Computed values

Co2CuMo (space group No. 139); DFT (PBEsol) (remark: without LO-TO splitting); maximum zone-center phonon frequency (no LO-TO splitting): 249 1/cm
KNp2Te6 (space group No. 71), +1% biaxial strain in the (001) plane; DFT (r2SCAN); total magnetic moment per atom: 0.78 μB/atom
La2Mg2NSb2 (space group No. 139); r2SCAN+D3(BJ)-ATM; mean atomic volume: 23.8 Å³/atom
MgO3Si post-perovskite (space group No. 63), +2.4% uniaxial strain along [100], other dimensions held; r2SCAN+D3(BJ) (remark: doubtful); harmonic average of the effective mass of holes over crystal directions: 1.572 m₀
AgIn3Zr4 (space group No. 123); DFT (r2SCAN); elastic tensor component C33: 142.2 GPa; elastic tensor component C44: 75.85 GPa; polycrystalline Poisson's ratio ν (Hill average): 0.296; aggregate compressional wave velocity VP: 4.591 km s⁻¹; polycrystalline transverse sound velocity: 2.472 km s⁻¹; Debye characteristic temperature from elastic data: 296.1 K
Bi2InGaC2O2 (space group P3m1), on the lattice of Y2InGaC2O2; DFT (PBEsol); elastic tensor component C13: 158.4 GPa; elastic tensor component C33: 266.9 GPa; elastic tensor component C44: 22.19 GPa; polycrystalline Poisson's ratio ν (Hill average): 0.407; aggregate compressional wave velocity VP: 4.999 km s⁻¹; polycrystalline transverse sound velocity: 1.977 km s⁻¹
AlPSSe3 (space group No. 1); hybrid DFT (HSE06); unit-cell parameter a: 5.836 Å; unit-cell parameter b: 5.939 Å; c: 6.090 Å; ρ_calc: 3.463 g cm⁻³; average nearest-neighbour interatomic distance: 2.172 Å
BaGdS2 (space group No. 166); PET-OMat-S (machine-learned potential); lowest ω_opt(Γ) (< 0 if imaginary): 85.39 1/cm
AgAuBr4 (space group No. 12); PET-MAD-S 1.6+D3(BJ) (machine-learned potential); ΔHf: -0.43 eV atom⁻¹
CrPSe4 (space group No. 12); PBEsol+DMFT; highest long-lived on-site d-electron moment in the paramagnetic (PM) phase: 2.960 μB; instantaneous d-shell moment (maximum over sites): 3.241 μB
AgAu2Co2Zn2 (space group No. 12); PBEsol+SOC; total magnetic moment per atom: 0.42 μB/atom
Pd3InSn2 (space group P63/mmc); DFT (PBEsol) (remark: doubtful); energy per atom referenced to the P6/mmm-ordered phase with 60% unlike pairs: 48.53 meV per atom
CNb6 (space group No. 162); PBEsol+DMFT; highest long-lived on-site d-electron moment in the paramagnetic (PM) phase: 0.109 μB; instantaneous d-shell moment (maximum over sites): 1.726 μB; quasiparticle mass enhancement: 1.110
C3SiTaZr5 (space group No. 156), on the lattice of Ti5TaSiC3; DFT-LDA; theoretical band gap: 0.00 eV
CsO8ScSe2 (space group No. 164), on the lattice of ScTlSe2O8; DFT (r2SCAN); effective mass of electrons: 0.66 m₀
In3BP4 (space group Amm2); HSEsol; effective mass of electrons: 0.13 m₀